Task: estimate the r2SCAN result for LaRhB (R3m, rhombohedral).
Answer: average volume per atom 18.1 A^3/atom

Task: estimate the r2SCAN+U result for BaFe2TiO6 (C2, monoclinic).
Answer: average volume per atom 11.9 A^3/atom